Simulation summary

ordered Hf0.5Ti2.5Co2Li3 (space group Amm2); DFT (r2SCAN); formation energy: 0.04 eV per atom
SnPb4HgSe6 (space group C2); DFT (r2SCAN); formation energy: -0.53 eV per atom
ordered Hf1.5Zr0.5V2C3N (space group Pm); hybrid DFT (HSE06); formation energy: -0.94 eV per atom
Sc3Si5 (space group P-62m); OFR2 (remark: doubtful: it includes the strain energy of another functional's geometry); formation energy: -0.61 eV per atom; vs experiment: Sc3Si5 (AlB2 type, P6/mmm): formation enthalpy = -569 kJ/mol, or -0.737 eV/atom (298 K)
Ag3Cu4 (space group I4mm); DFT-LDA (remark: doubtful: it includes the strain energy of another functional's geometry); formation energy: 0.10 eV per atom
Mo4Rh8CoNi3 (space group Cm); hybrid DFT (HSE06) (remark: doubtful: it includes the strain energy of another functional's geometry); formation energy: -0.20 eV per atom
ordered Cd0.25Zn0.75Se0.25S0.5Te0.25 (space group Imm2); DFT (r2SCAN); formation energy: -0.76 eV per atom
Zn3HgGe2Te8 (space group C2); DFT (r2SCAN); formation energy: -0.28 eV per atom
ordered BaZn0.25Cd0.75OS (space group Cm); DFT (PBEsol); formation energy: -1.73 eV per atom
Pd2Au3CuSn6 (space group P-3m1); r²SCAN+SOC (remark: doubtful: it includes the strain energy of another functional's geometry); formation energy: -0.25 eV per atom
CrNiN2 (space group I-42d); SevenNet-l3i5 (machine-learned potential); formation energy: -0.25 eV per atom
Hf3In (space group P6_3/mmc); DFT (PBEsol); formation energy: -0.17 eV per atom